Calculated properties

## Ge diffusion along the coincidence interface of Rh(111) with Ti-terminated TiN(111), matched at 16:13 surface cells, rotated by 13.9°, TiN strained by -0.4% and -0.4%
RPBE results
remark: the same calculation in r2SCAN missed its lab check; an idealized interface
relative energy of substitutional Ge, referenced to the most stable Ge state there: 0.00 eV